Computed values

According to HSE06, a neutral Li vacancy (site 1 of 4) in Li4CuCl5 (space group R3m) (40-atom cell) (remark: doubtful: a missing or small moment may come from starting with too little spin, or none) has a calculated widest gap in the density of states around EF of 4.218 eV, a calculated HOMO-LUMO energy gap ΔEHL of 0.000 eV, a total spin magnetic moment of the cell of 0.000 μ_B and a maximum local spin moment of 0.000 μ_B.
According to BLYP, the LaScPd2Ga2 (10-10) surface (space group P-3m1) (11.5 Å film) has a calculated band-gap energy of 0.00 eV.